First-principles data

Q: What does r2SCAN+rVV10 give for (cyclopentadienyl)tris(dimethylamido)hafnium adsorbed on a full inhibitor layer of butyl(dimethylamino)dimethylsilane (bound by SiMe2(nBu)(NMe2) → SiC8H20N* + ½ H2; 1.3 per nm²), less one molecule per cell, on bare Cu(111) (1.48 nm² cell)?
A: The shortest distance from the molecule's H to the surface's Cu is 2.18 Å, the height of the precursor's Hf above the undisturbed layer's top heavy atom is 0.2 Å and the net Bader charge of the adsorbed molecule is -0.02 e.